Computed values

Compound & Space group & Case & Theory & Change in volume [%] \\
\hline
CuLi2Cl3 & P-3m1 & external pressure of 3 GPa & GGA-PBEsol & -5.727 \\
VTaC2 & P-6 & at 20 GPa & GGA-PBEsol & -7.373 \\
AlScLa2O6 & P4/mmm & external pressure of 20 GPa & GGA-PBE & -9.080 \\
HfSn3S8 & P-4m2 & at 3 GPa & r²SCAN+D3(BJ) & -5.339 \\
BeSc2P2S & P-6m2 & at 1.5 GPa & r²SCAN & -2.096 \\
divanadium trioxide (V2O3) & R-3m & external pressure of 8 GPa & GGA-PBEsol & -18.50 \\
AlGa3P4 & R3m & external pressure of 3 GPa & GGA-PBE & -3.477 \\
InSc2YN4 & P4mm & external pressure of 5 GPa & GGA-PBE & -2.782 \\
CdPbSeTe & R3m & external pressure of 4 GPa & GGA-PBE & -6.870 \\
4H-carborundum & - & external pressure of 6 GPa & GGA-PBEsol & -2.533 \\
Zn3Mg2O5 & I-4m2 & external pressure of 3 GPa & GGA-PBE & -2.295 \\
ZnPb2Te3 & I4/mmm & external pressure of 2 GPa & r²SCAN & -4.614 \\
SnMgO2 & P4mm & external pressure of 4 GPa & PBE+D3(BJ) & -12.02 \\
Te2MoO9 & P-3m1 & at 6 GPa & GGA-PBEsol & -2.753 \\
Si5C3Ge2 & I-4m2 & external pressure of 3 GPa & GGA-PBE & -2.191 \\
GeAs2S2Te2 & Cm & at 4 GPa & GGA-PBEsol & -10.53 \\
In2AlAs2Sb & P3m1 & at 1 GPa & r²SCAN & -1.717 \\
wurtzite GaSb & P63mc & at 4 GPa & GGA-PBEsol & -6.429 \\
SnHfZn2O6 & R3 & external pressure of 8 GPa & GGA-PBEsol & -3.903 \\
FeMn2Te3 & R-3c & external pressure of 2 GPa & GGA-PBEsol & -5.803 \\
NiRhCo2P2 & P-62m & external pressure of 5 GPa & GGA-PBE & -2.395 \\
ZrTiN2 & R-3m & at 10 GPa & GGA-PBE & -3.576 \\
La2Na2SbCl5 & I4/mmm & external pressure of 6 GPa & PBE+D3(BJ) & -16.92 \\
RuTiSr2O6 & P4/mmm & external pressure of 6 GPa & GGA-PBE & -3.182 \\